Computed values

Compound	System	Theory	Remark	Core-level S 2p3/2 binding energy (from the Fermi level, calibrated to one measured line) [eV]
bare, unpassivated NiSi(010) (space group No. 62, Pnma setting, b shortest)	S atom (bonded to 2 O, and to Ni of the surface) of intact adsorbed SO2, adsorbed at a surface density of 0.89 × 10¹⁴ per cm²	r2SCAN ΔSCF on r2SCAN+rVV10 geometries	its lab check passed, but had no case like this; the thin slab distorts; the surface is metastable, as it has a lower form	164.78